Computed values

Calculations on RhInSn [I4/mmm] with DFT (r2SCAN) yield an interband ε2 (0.5 eV) of 40, an interband ε2 (0.75 eV) of 15, an interband ε2 (1 eV) of 19, an interband ε2 (1.25 eV) of 21, an interband ε2 (1.5 eV) of 17 and an interband ε2 (2 eV) of 13.

With r²SCAN+rVV10, we obtain for Ba2CrTiSe6 [P-3m1] a volume of 25.2 Å³/atom.

Calculations on NaZn₂(SeO₃)₂(OH) [#62] with DFT (r2SCAN) yield a formation energy of -1.31 eV/atom.

With DFT (r2SCAN), we obtain for Fe2MnSi [Fm-3m] a wavelength (dip in reflectance) of 690 nm and a reflectance (dip in reflectance) of 48 %.